a collision-limit estimate on PBE0-D3(BJ) with Lindemann falloff gives the gas-phase reaction SiH2Cl2 → SiH2Cl + Cl (remark: not checked against measurements) a log10 of an upper bound on the rate constant in s⁻¹ at 300 °C, in 100 Pa of N$_{2}$ of -25.8.
r²SCAN gives an O atom (neighbours Ga at 1.80 Å (which has 3 O), Zn at 1.94 Å (4 O), Zn at 1.95 Å (4 O); 2.91 Å from the defect) at an O vacancy holding one H (charge +1; as H on metal; the missing O was bonded to 2 Ga and 1 Zn; nearest metals Ga at 1.7 Å, Ga at 1.8 Å, Zn at 3.4 Å, Ga at 3.9 Å and In at 3.9 Å) in low-density amorphous InGaZnO$_{4}$ (5.24 g/cm³) (remark: not checked against measurements; a learned potential made the glass; without the cell's charged background, about 0.2 eV higher per unit of positive charge; with the core hole its sign may differ) an initial-state contribution to the O 1s binding energy shift from the average over O atoms in the defect-free film of -0.53 eV and an O 1s BE shift (initial state only, same atom, defective minus pristine) of 0.41 eV.